Q: What does optB86b-vdW give for a 4-layer stack of WS2 in AbA CaC AbA BaB stacking (sites lettered from the bottom, anions in capitals) (remark: not checked against measurements)?
A: The spacing between the facing atomic planes of layers 1 and 2 (from the bottom) is 3.067 Å, the spacing between the facing atomic planes of layers 2 and 3 (from the bottom) is 3.064 Å and the spacing between the facing atomic planes of layers 3 and 4 (from the bottom) is 3.073 Å.